Computed values

Q: What does r2SCAN give for the (110) Au2SrSe2 surface (space group No. 141)?
A: The VBM depth below vacuum is 5.6 eV.

Q: What does r2SCAN give for the (110) SnCaGeO5 surface (space group No. 2)?
A: The VBM depth below vacuum is 6.9 eV.

Task: estimate the r2SCAN+rVV10 result for the (100) orthorhombic YLaO3 surface (space group No. 62).
Answer: VBM depth below vacuum 5.4 eV

Task: estimate the r2SCAN+rVV10 result for the (0001) MgBi2S4 surface (space group No. 166).
Answer: VBM depth below vacuum 6.5 eV

Q: What does r2SCAN+rVV10 give for the (20-1) surface of Na2Zn2S3 (space group C2/c)?
A: The VBM depth below vacuum is 4.9 eV.

Q: What does r2SCAN give for the (103) surface of Sr2H2Te (space group I4/mmm)?
A: The VBM depth below vacuum is 3.8 eV.

Task: estimate the r2SCAN result for the (111) surface of HfSnO4 (space group P2/c).
Answer: VBM depth below vacuum 7.2 eV

Task: estimate the r2SCAN result for the (0001) LaLi3P2 surface (space group No. 164).
Answer: VBM depth below vacuum 3.3 eV